Computed values

scalar-relativistic r²SCAN predicts that a single gas-phase pair of neutral Na and Zr atoms (lowest electronic state found, unrestricted calculation) has a net number of unpaired spins (1.1 Å apart) of 1, a net number of unpaired spins (1.2 Å apart) of 3, a net number of unpaired spins (1.3 Å apart) of 3, a net number of unpaired spins (1.4 Å apart) of 3, a net number of unpaired spins (1.5 Å apart) of 3 and a net number of unpaired spins (1.6 Å apart) of 3.
scalar-relativistic r²SCAN gives a single gas-phase pair of neutral He and Ba atoms (lowest electronic state found, unrestricted calculation) a net number of unpaired spins (1.8 Å apart) of 0.00, a net number of unpaired spins (2 Å apart) of 0.00, a net number of unpaired spins (2.2 Å apart) of 0.00, a net number of unpaired spins (2.4 Å apart) of 0.00, a net number of unpaired spins (2.6 Å apart) of 0.00 and a net number of unpaired spins (2.8 Å apart) of 0.00.
scalar-relativistic r²SCAN predicts that a single gas-phase pair of neutral N and K atoms (lowest electronic state found, unrestricted calculation) has a net number of unpaired spins (0.8 Å apart) of 0.00, a net number of unpaired spins (0.9 Å apart) of 0.00, a net number of unpaired spins (1 Å apart) of 0.00, a net number of unpaired spins (1.1 Å apart) of 0.00, a net number of unpaired spins (1.2 Å apart) of 0.00 and a net number of unpaired spins (1.3 Å apart) of 0.00.
scalar-relativistic r²SCAN predicts that a single gas-phase pair of neutral Lu and Pt atoms (lowest electronic state found, unrestricted calculation) has a net number of unpaired spins (1.8 Å apart) of 1 and a net number of unpaired spins (2 Å apart) of 1.
scalar-relativistic Hartree-Fock gives a single gas-phase pair of neutral Zn and Bi atoms (lowest electronic state found, unrestricted calculation) (remark: unlike r2SCAN's) a net number of unpaired spins (2.2 Å apart) of 3.
scalar-relativistic MP2 gives a single gas-phase pair of neutral Be and Kr atoms (lowest electronic state found, unrestricted calculation) (remark: unlike r2SCAN's) a net number of unpaired spins (0.1 Å apart) of 0.00, a net number of unpaired spins (0.4 Å apart) of 0.00, a net number of unpaired spins (0.45 Å apart) of 0.00, a net number of unpaired spins (0.5 Å apart) of 0.00 and a net number of unpaired spins (0.6 Å apart) of 0.00.
scalar-relativistic LDA predicts that a single gas-phase pair of neutral Re and Au atoms (lowest electronic state found, unrestricted calculation) (remark: unlike r2SCAN's) has a net number of unpaired spins (1 Å apart) of 2, a net number of unpaired spins (1.1 Å apart) of 2, a net number of unpaired spins (1.4 Å apart) of 0.00, a net number of unpaired spins (1.5 Å apart) of 0.00, a net number of unpaired spins (1.6 Å apart) of 2 and a net number of unpaired spins (2 Å apart) of 4.
scalar-relativistic ωB97M-V predicts that a single gas-phase pair of neutral Be and Ni atoms (lowest electronic state found, unrestricted calculation) (remark: unlike r2SCAN's) has a net number of unpaired spins (0.5 Å apart) of 0.00 and a net number of unpaired spins (0.6 Å apart) of 0.00.
scalar-relativistic MP2 predicts that an isolated pair of neutral Mo and Te atoms (lowest electronic state found, spin-unrestricted) (remark: unlike r2SCAN's) has a net number of unpaired spins (1 Å apart) of 0.00, a net number of unpaired spins (1.1 Å apart) of 0.00, a net number of unpaired spins (1.5 Å apart) of 2, a net number of unpaired spins (1.6 Å apart) of 2, a net number of unpaired spins (1.8 Å apart) of 2 and a net number of unpaired spins (2 Å apart) of 2.
scalar-relativistic r²SCAN predicts that a single gas-phase pair of neutral K and Re atoms (lowest electronic state found, unrestricted calculation) (remark: spin-contaminated, so the true ground state's may differ) has a net number of unpaired spins (1.5 Å apart) of 0.00, a net number of unpaired spins (1.6 Å apart) of 0.00 and a net number of unpaired spins (1.8 Å apart) of 0.00.
scalar-relativistic r²SCAN gives a single gas-phase pair of neutral Sr and Ba atoms (lowest electronic state found, unrestricted calculation) (remark: spin-contaminated, so the true ground state's may differ) a net number of unpaired spins (3.25 Å apart) of 2, a net number of unpaired spins (3.5 Å apart) of 2 and a net number of unpaired spins (3.75 Å apart) of 0.00.
scalar-relativistic r²SCAN gives an isolated pair of neutral Ne and Ni atoms (lowest electronic state found, spin-unrestricted) (remark: spin-contaminated, so the true ground state's may differ) a net number of unpaired spins (1.5 Å apart) of 0.00.
scalar-relativistic Hartree-Fock predicts that a single gas-phase pair of neutral Ti and Nb atoms (lowest electronic state found, unrestricted calculation) (remark: unlike r2SCAN's) has a net number of unpaired spins (1.4 Å apart) of 3 and a net number of unpaired spins (1.5 Å apart) of 3.
scalar-relativistic Hartree-Fock gives a single gas-phase pair of neutral Mg and Fe atoms (lowest electronic state found, unrestricted calculation) (remark: unlike r2SCAN's) a net number of unpaired spins (2.2 Å apart) of 6 and a net number of unpaired spins (2.4 Å apart) of 6.
scalar-relativistic r²SCAN predicts that an isolated pair of neutral Mg and Ni atoms (lowest electronic state found, spin-unrestricted) has a net number of unpaired spins (1.3 Å apart) of 0.00, a net number of unpaired spins (1.4 Å apart) of 0.00, a net number of unpaired spins (1.5 Å apart) of 0.00, a net number of unpaired spins (1.6 Å apart) of 0.00, a net number of unpaired spins (1.8 Å apart) of 2 and a net number of unpaired spins (2 Å apart) of 2.
scalar-relativistic r²SCAN predicts that a single gas-phase pair of neutral Br and Sr atoms (lowest electronic state found, unrestricted calculation) has a net number of unpaired spins (1.3 Å apart) of 3, a net number of unpaired spins (1.4 Å apart) of 1, a net number of unpaired spins (1.5 Å apart) of 1, a net number of unpaired spins (1.6 Å apart) of 1, a net number of unpaired spins (1.8 Å apart) of 1 and a net number of unpaired spins (2 Å apart) of 1.
scalar-relativistic r²SCAN gives an isolated pair of neutral Sc and Fe atoms (lowest electronic state found, spin-unrestricted) a net number of unpaired spins (0.2 Å apart) of 3, a net number of unpaired spins (0.25 Å apart) of 1, a net number of unpaired spins (0.3 Å apart) of 1, a net number of unpaired spins (0.35 Å apart) of 1, a net number of unpaired spins (0.4 Å apart) of 3 and a net number of unpaired spins (0.45 Å apart) of 3.
scalar-relativistic r²SCAN gives a single gas-phase pair of neutral Hg and Tl atoms (lowest electronic state found, unrestricted calculation) a net number of unpaired spins (2.8 Å apart) of 1.
scalar-relativistic MP2 predicts that an isolated pair of neutral Br and Tc atoms (lowest electronic state found, spin-unrestricted) (remark: less sure, as one determinant describes the pair poorly; unlike r2SCAN's) has a net number of unpaired spins (2.2 Å apart) of 6.
scalar-relativistic LDA gives a single gas-phase pair of neutral Kr and Rb atoms (lowest electronic state found, unrestricted calculation) (remark: unlike r2SCAN's) a net number of unpaired spins (1.3 Å apart) of 1.
scalar-relativistic r²SCAN gives an isolated pair of neutral O and Rh atoms (lowest electronic state found, spin-unrestricted) a net number of unpaired spins (0.45 Å apart) of 3, a net number of unpaired spins (0.5 Å apart) of 3, a net number of unpaired spins (0.6 Å apart) of 1, a net number of unpaired spins (0.7 Å apart) of 1, a net number of unpaired spins (0.8 Å apart) of 1 and a net number of unpaired spins (0.9 Å apart) of 1.
scalar-relativistic CCSD(T) predicts that a single gas-phase pair of neutral V and Bi atoms (lowest electronic state found, unrestricted calculation) (remark: less sure, as one determinant describes the pair poorly; unlike r2SCAN's) has a net number of unpaired spins (1.4 Å apart) of 2.
scalar-relativistic LDA gives a single gas-phase pair of neutral Br and Ru atoms (lowest electronic state found, unrestricted calculation) (remark: unlike r2SCAN's) a net number of unpaired spins (1.2 Å apart) of 1 and a net number of unpaired spins (1.5 Å apart) of 1.
scalar-relativistic r²SCAN gives a single gas-phase pair of neutral Sc and Ti atoms (lowest electronic state found, unrestricted calculation) a net number of unpaired spins (1.8 Å apart) of 1.
scalar-relativistic r²SCAN predicts that an isolated pair of neutral Te and Hg atoms (lowest electronic state found, spin-unrestricted) has a net number of unpaired spins (0.4 Å apart) of 2, a net number of unpaired spins (0.45 Å apart) of 2, a net number of unpaired spins (0.5 Å apart) of 2, a net number of unpaired spins (0.6 Å apart) of 4, a net number of unpaired spins (0.8 Å apart) of 2 and a net number of unpaired spins (0.9 Å apart) of 2.
scalar-relativistic ωB97M-V gives a single gas-phase pair of neutral Lu and W atoms (lowest electronic state found, unrestricted calculation) (remark: unlike r2SCAN's) a net number of unpaired spins (2.2 Å apart) of 5.
scalar-relativistic r²SCAN predicts that a single gas-phase pair of neutral I and Cs atoms (lowest electronic state found, unrestricted calculation) has a net number of unpaired spins (2.8 Å apart) of 0.00.
scalar-relativistic PBE0 gives an isolated pair of neutral Ru and Rh atoms (lowest electronic state found, spin-unrestricted) (remark: unlike r2SCAN's) a net number of unpaired spins (2 Å apart) of 3.
scalar-relativistic r²SCAN predicts that the isolated neutral Rb–Rb diatomic system (lowest electronic state found, unrestricted calculation) has a net number of unpaired spins (0.7 Å apart) of 0.00, a net number of unpaired spins (0.8 Å apart) of 0.00, a net number of unpaired spins (0.9 Å apart) of 0.00, a net number of unpaired spins (1 Å apart) of 2, a net number of unpaired spins (1.1 Å apart) of 2 and a net number of unpaired spins (1.2 Å apart) of 4.
scalar-relativistic r²SCAN gives a single gas-phase pair of neutral Zr and Pd atoms (lowest electronic state found, unrestricted calculation) a net number of unpaired spins (1.6 Å apart) of 2, a net number of unpaired spins (1.8 Å apart) of 2, a net number of unpaired spins (2 Å apart) of 2 and a net number of unpaired spins (2.2 Å apart) of 2.
scalar-relativistic PBE0 gives the isolated neutral Ba–Ba diatomic system (lowest electronic state found, unrestricted calculation) (remark: unlike r2SCAN's) a net number of unpaired spins (0.35 Å apart) of 2, a net number of unpaired spins (0.7 Å apart) of 2, a net number of unpaired spins (1.3 Å apart) of 2 and a net number of unpaired spins (1.6 Å apart) of 2.
scalar-relativistic Hartree-Fock gives a single gas-phase pair of neutral Cu and Tc atoms (lowest electronic state found, unrestricted calculation) (remark: unlike r2SCAN's) a net number of unpaired spins (0.4 Å apart) of 2, a net number of unpaired spins (0.45 Å apart) of 2, a net number of unpaired spins (1.3 Å apart) of 4, a net number of unpaired spins (1.4 Å apart) of 4, a net number of unpaired spins (1.5 Å apart) of 6 and a net number of unpaired spins (1.6 Å apart) of 6.